Calculated properties

rVV10 predicts that As_S (next to 1 Mo and 2 Nb) in orthorhombic Nb2MoVS8 (#25) (doped with 6.25% arsenic) has an electronic density of states near the Fermi level (within about 0.4 eV) of 0.550 states/eV per atom, a spin polarization ratio near the Fermi energy of -13.11 %, a cell spin magnetic moment of 3.367 μ_B and a maximum atom-resolved spin moment of 0.972 μ_B. HSE06 gives a (100) slab of orthorhombic Ba2SrCl6 (#71) (10.1 Å slab) an EA of 1.18 eV. PBEsol predicts that a (10-10) slab of trigonal La3Pd6Zn2Al (#164) (14.7 Å slab) has a WF of 4.01 eV. r2SCAN+D3(BJ) gives a (001) slab of cubic WSTe (#216) (10.2 Å slab) a WF of 4.82 eV. mBEEF predicts that ZrIr2Zn (Fm-3m) has an electronic density of states near the Fermi level (within about 0.4 eV) of 0.206 states/eV per atom. HSE06 gives a neutral La-on-Ga antisite (5-fold site) in La2Pt4ZnGa3 (P-4m2) (30-atom cell) an electronic density of states near the Fermi level (within about 0.4 eV) of 0.520 states/eV per atom. HISS predicts that V_Te[0] in tetragonal CdHg2SeTe2 (#119) (30-atom supercell) has a computed max. energy gap near EF of 1.257 eV and a computed energy gap between occupied and unoccupied states of 1.257 eV. MS-PBEl gives V_Sn[0] (next to 4 Mg and 8 Sn) in rhombohedral MgSn2 (#155) (24-atom supercell) an electronic density of states near the Fermi level (within about 0.4 eV) of 0.485 states/eV per atom.